Computed values

Within PBE, Ir2NiAgAl4 in Cmmm (remark: doubtful: it includes the strain energy of another functional's geometry) is found to have a formation energy from the elements of -0.6 eV atom⁻¹.